DFT results

We ran r2SCAN meta-GGA on Hg substituting for Cd in MgCdZn2O4 [I-4m2] (1 in 5) and found that its lattice constant a is 4.437 angstrom, its unit-cell edge length c is 8.690 angstrom, its doped-site bond distance d_avg, averaged over the 6 nearest neighbours is 2.301 angstrom and its atomic volume change ΔΩ/Ω_0 is 0.831 %.
When CoGa₂Al₆(1 0 0) surface [Immm, no. 71] (8.2 Å thick layer) is calculated with DFT (PBEsol), the WF is 4.45 eV.
When ordered GeS₀.₅Se₀.₂₅Te₀.₂₅(0 1 0) surface [P2₁/m, no. 11] (3.9 Å thick layer) is calculated with DFT (PBEsol), the CBM depth below vacuum is 4.01 eV.
We ran r2SCAN meta-GGA on neutral antisite Na on the Bi sublattice in NaSc₂BiO₆ [R3, no. 146] (40-site supercell) and found that its total spin magnetic moment of the cell is 4 μ_B and its maximum local spin moment is 0.809 μ_B.
When neutral antisite Fe on the Pt sublattice in FePtPdNi₅ [P4/mmm, no. 123] (32 atoms per supercell, pure elements as reference) is calculated with BEEF-vdW (remark: doubtful: it includes the strain energy of another functional's geometry), the energy of formation is -0.29 eV.
When the neutral Ga vacancy (site 2 of 2) in ordered In₀.₆₂₅Ga₀.₃₇₅Te [I4/mmm, no. 139] (32 atoms per supercell, pure elements as reference) is calculated with r2SCAN meta-GGA, the energy of formation is -0.03 eV.
We ran DFT (PBEsol) on VGeSb(1 0 0) surface [P4/nmm, no. 129] (9.0 Å thick layer) and found that its net magnetic moment μ is 0.18 μ_B/atom.
We ran DFT (PBEsol) on Ni replacing Ga in D03 Fe₃Ga (1 in every 8 substituted) and found that its substitutional energy is 0.94 eV.
When neutral O in an interstitial position in Al₈NP₇ [P4̄m2, no. 115] (64 atoms per supercell, pure elements as reference) is calculated with SevenNet-0 (machine-learned potential), the energy of formation is -1.63 eV.
When ordered FeGe₀.₅Si₀.₅(1 1 0) surface [P4/mmm, no. 123] (7.9 Å thick layer) is calculated with DFT (PBEsol), the WF is 4.86 eV.
We ran SevenNet-0 (machine-learned potential) on ordered Cd₀.₈Zn₀.₂Se₀.₄S₀.₄Te₀.₂ [C2, no. 5] and found that its S-wave velocity of the polycrystalline material is 1.646 km/s and its Debye temperature from elastic constants is 181.5 K.
When the (001) surface of Ti2NbAl9 [Immm] (11.5 Å film) is calculated with r²SCAN+rVV10+SOC, the DOS within ~0.2 eV of E_F is 0.524 states/eV per atom.
We ran DFT (PBEsol) on Pt12HfIn7 [P3m1] (far pair) and found that its DOS within ~0.4 eV of E_F is 0.254 states/eV per atom.
When the neutral Mn vacancy (4-fold site) in Mn₄SnO₈ [C2/m, no. 12] (26 atoms per supercell, pure elements as reference) is calculated with OFR2 (remark: not the ground state; doubtful: it includes the strain energy of another functional's geometry), the energy of formation is 4.24 eV.
When the (001) surface of CaSn2Bi2 [Cmcm] (4.6 Å film) is calculated with PET-MAD-S 1.6 (machine-learned potential), the surface energy σ is 0.29 J m⁻².
We ran DFT (PBEsol) on Ag substituting for In in SrMg2PtIn [I4mm] (1 in 5) and found that its substitutional energy is 0.20 eV.
We ran rVV10 on an isolated sheet of SnSe (tin selenide) [P2₁/m, no. 11] (1-layer) (remark: doubtful: the cells may differ in a second way, such as a distortion that only some of them made, so their differences needn't come from the stated change) and found that its cleaving energy is 0.51 J m⁻².
When Ca2PBr [R-3m] is calculated with r2SCAN meta-GGA, the volume is 27.2 A^3/atom.
We ran r2SCAN meta-GGA on Cu3Ag2Cd [Cmmm] and found that its density ρ is 9.642 g/cm³, its mean nearest-neighbor separation is 2.698 angstrom, its lattice constant a is 4.050 angstrom, its cell parameter along the b axis is 12.14 angstrom, its unit-cell edge length c is 7.269 angstrom and its mean bond length at the Cd site for 12-fold coordination is 2.791 angstrom.
We ran r2SCAN meta-GGA on neutral antisite S on the Se sublattice in Y₂SSe₂ [Immm, no. 71] (35 atoms per supercell, pure elements as reference) and found that its energy of formation is -0.36 eV.
When TaMn2Cr3 [Amm2] is calculated with HSE06 hybrid DFT, the DOS within ~0.4 eV of E_F is 0.582 states/eV per atom.
When the neutral Sc vacancy (4-fold site) in Sc₄GeO₈ [C2/m, no. 12] (26-site supercell) is calculated with r²SCAN+D3(BJ)-ATM (remark: doubtful), the total spin magnetic moment of the cell is 1 μ_B and the maximum local spin moment is 0.817 μ_B.
When the neutral Zr vacancy (site 1 of 3) in ordered Hf₁.₅Zr₁.₅CN₂ [P3m1, no. 156] (36 atoms per supercell, pure elements as reference) is calculated with HSE06 hybrid DFT (remark: doubtful: it includes the strain energy of another functional's geometry), the energy of formation is 5.54 eV.
We ran HSE06 hybrid DFT on the (100) surface of NbNi2Si2 [I4/mmm] (7.2 Å film) and found that its WF is 4.90 eV.
We ran vdW-DF on ScFeGe [I4/mmm, no. 139] and found that its net magnetic moment μ is 0.07 μ_B/atom.
We ran MACE-MPA-0 (machine-learned potential) on Br replacing Se in Cu₂CdSnS₂Se₂ [C2, no. 5] (1 in every 8 substituted) and found that its substitutional energy is 0.00 eV.
When Fe replacing In in zinc-blende indium phosphide (1 in every 16 substituted) is calculated with r²SCAN+rVV10, the total spin magnetic moment of the cell is 5 μ_B and the maximum local spin moment is 3.587 μ_B.
We ran r2SCAN meta-GGA on Sn substituting for Bi in Sr3Bi2 [P-3m1] (1 in 12) (remark: doubtful: the moment doesn't fit the electron count, so bands are partly filled on this k-mesh) and found that its total spin magnetic moment of the cell is 0.889 μ_B and its maximum local spin moment is 0.305 μ_B.
When As substituting for O in CdO [Fm-3m] (12.5% As) is calculated with r2SCAN meta-GGA, the lattice constant a is 4.842 angstrom, the doped-site bond distance d_avg, averaged over the 6 nearest neighbours is 2.543 angstrom and the atomic volume change ΔΩ/Ω_0 is 8.941 %.
When TaPt₄Se₇Te₃ [P3m1, no. 156] is calculated with BEEF-vdW, the DOS within ~0.4 eV of E_F is 0.353 states/eV per atom.
When a film with its surfaces parallel to the (100) planes of Pt₂AgZn₂ (ca. 7 Å thick, in the ordered crystal's own setting, outermost Pt sites occupied by Rh) is calculated with HSE06 hybrid DFT, the WF is 4.23 eV.
When Ca₂Pd₆Ga [C2/m, no. 12] is calculated with PET-MAD-S 1.6 (machine-learned potential), the volume is 18.1 A^3/atom.